{"compound": "β-ZrF4 (-111) surface", "system": "ligand transfer F* + In(CH3)3 → CH3* + InF(CH3)2, which hands CH3 to a top Zr atom (originally bonded to 6 F), in-plane supercell area: 1.80 nm2", "method": "ωB97M-V//r2SCAN+rVV10", "remark": "r2SCAN+rVV10 missed its lab check on barriers; a higher saddle may lie on the way; a lower path may exist; the barrier may be largely the molecule's release from another site; the saddle may be that of another motion", "transition-state energy (relative to the separated reactants) [eV]": -0.27, "reverse barrier (from the adsorbed products) [eV]": 0.68, "overall barrier (largest rise from any state to a later one, desorption included) [eV]": 2.15}
{"compound": "B on Si's site near the interface of SiO2 on Si(001) (model 2)", "system": "8.0 Å on the silicon side of interface no. 1", "method": "r²SCAN", "remark": "one site in one model; shallow levels aren't counted", "stable charge across the gap of Si [e]": -1}
{"compound": "amorphous In-Ga-Zn-O (In:Ga:Zn = 1:1:4)", "system": "Zn atom (bonded to 4 O; 3.72 Å from the defect) at interstitial H (charge -1; as a hydroxyl; nearest metals Zn at 2.3 Å, Zn at 2.7 Å, Zn at 2.7 Å, Ga at 2.8 Å and In at 2.8 Å)", "method": "HSE06 on r2SCAN geometries", "remark": "such values missed their lab check; a learned potential made the glass; metals trap two of the electrons, and in HSE06 such forms are almost never as stable as charge +1; includes a lasting rearrangement of the glass", "quadrupole coupling C_Q of ⁶⁷Zn [MHz]": -24.6}
{"compound": "(001)Si/HfO2 structure", "system": "Si dangling bond (backed by two Si and one O) (charge +1; 0.9 Å into the Si from the interface; nearest its centre are Si at 0.0 Å, O at 1.6 Å and Si at 2.3 Å) in a stack", "method": "PBEsol on HSE06 geometries", "remark": "atoms' shifts narrowly missed their lab check; one small model of the interface", "initial-state Si 2p binding-energy shift caused by the defect (mean over 2 atoms 4.0 Å from the defect's centre) [eV]": 0.28, "initial-state O 1s binding-energy shift caused by the defect (one atom 4.0 Å from the defect's centre) [eV]": 0.22}